Compound, Case, Method, Remark, Result
a-SiO2 at a surface coverage of 4.1 OH/nm², "reaction (O)2GaMe* + H2O → (O)2Ga(OH)* + CH4 (co-reactant's ligand exchange; following O-H* + GaMe3 → O-GaMe2* + CH4 and then O-H* + O-GaMe2* → (O)2GaMe* + CH4; the grafted Ga is bonded to two O of the surface), lateral cell size 1.45 nm²", HSE06-D3(BJ)//r2SCAN+rVV10 with a CCSD(T) cluster correction, r2SCAN+rVV10 missed its lab check on barriers; one patch of a glass that a learned potential made, "intrinsic activation energy (adsorbed state to transition state) 1.90 eV; ΔETS (vs. separated reactants) 0.87 eV; Ea,rev (from adsorbed products) 1.62 eV"
otherwise bare Si(001) 2×1 surface whose outermost layer is Ge, "reaction Ga(C2H5)2* → GaC2H5* + H* + C2H4(g) (β-hydride elimination; the group's β H atom goes to a surface Ge atom that is three or more bonds from its site) at the two atoms of one dimer (Ge-Ga(C2H5)2 and Ge-H), lateral cell size 2.36 nm²", rev-vdW-DF2//r2SCAN+rVV10, not checked against measurements; the surface rearranged as it relaxed, "activation energy Ea 0.84 eV; Ea,rev (from adsorbed products) 0.60 eV"
H/Si(100)-(2×1) with one H at each end of every dimer, "reaction Si-H* + Zr(NMe2)4 → Si-NMe2* + ZrH(NMe2)3 (ligand's swap with surface hydrogen), lateral cell size 1.18 nm²", r2SCAN+rVV10, not checked against measurements, "intrinsic activation energy (adsorbed state to transition state) 0.65 eV; ΔETS (vs. separated reactants) -0.04 eV; Ea,rev (from adsorbed products) 0.58 eV; overall activation energy (maximum energy increase from any state to any later state, including desorption) 1.12 eV"
bare (-111) surface of monoclinic HfO2, "ligand transfer O* + CH3COCl → O-CO(CH3)* + Cl*, which hands Cl to a top Hf atom (originally bonded to 6 O), A = 1.31 nm² per surface cell", r2SCAN+rVV10, not checked against measurements; no saddle was found; the barrier from the intact adsorbed state is unknown, ΔE‡ relative to the initial state 0.00 eV
Ge(111) whose top-layer Ge atoms each carry one Br, "etch step (*Ge)3GeBr + NH3(g) → (*Ge)3Ge(NH2) + HBr(g) (NH3 replacing Br), A = 1.25 nm² per surface cell", r2SCAN+rVV10, this method missed its lab check on barriers; a higher saddle may lie on the way; other bonds change too, "barrier height measured from the adsorbed state 0.98 eV; ΔETS (relative to the separated reactants) 0.82 eV; Ea,rev (from the adsorbed products) 0.40 eV; overall energy barrier, desorption included (largest energy rise from any state to any later state) 0.98 eV"
bare GaN(10-10), "etch step CF3I(g) → CF3 (on 1 Ga) + I (on 1 Ga), where the CF3 is held only through its F, with no bond from its C to the surface (CF3I breaking its C-I bond), 0.99 nm² cell", RPBE//r2SCAN+rVV10, not checked against measurements, "barrier height ΔE‡ above the adsorbed pre-reaction complex 1.35 eV; ΔETS vs. isolated reactants 1.05 eV; overall reaction barrier, taken as the greatest climb from any state to one after it 1.46 eV"
"W(110), with half a layer of O in threefold hollows (2×1)", "reaction Ti(NMe2)4 → Ti(NMe2)3* + NMe2* (dissociative adsorption), 1.13 nm² cell", r2SCAN+rVV10, this method missed its lab check on barriers, ΔE‡ (from the adsorbed state) 0.12 eV; energy of the transition state above the separated reactants -1.86 eV; backward reaction barrier 0.75 eV; effective energy barrier (largest climb from any state to any later state on the path) 0.12 eV
otherwise H-terminated Ge(001)-(2×1), "reaction SiHCl3(g) → SiHCl2* + Cl* (dissociative adsorption; SiHCl2 goes to the Ge atom and Cl to the B atom) at the two atoms of one dimer (bare Ge and bare B), lateral cell area of 2.56 nm²", HSE06-D3(BJ)//r2SCAN+rVV10, r2SCAN+rVV10 missed its lab check on barriers, ΔE‡ (from the adsorbed state) 0.43 eV; energy of the transition state above the separated reactants -0.13 eV; effective energy barrier (largest climb from any state to any later state on the path) 0.43 eV